formula  case  theory  WBI between Hf and the ligand's donor O  Wiberg bond order from Hf to the ligand's OH  Hf–OH Wiberg bond index  lowest Wiberg index between hafnium and an aqua ligand  highest Wiberg bond index (WBI) between Hf and a coordinated water molecule
[Hf(HO2)(OH)(H2O)5]²⁺(aq)  distorted dodecahedral, singlet, ligand bound by 1 O and 1 OH, protonated at coordinated O; ligand, in any protonation state: peroxide  ωB97M-V/SMD//B3LYP-D4 with no outer waters  0.60  0.28  0.90  0.35  0.39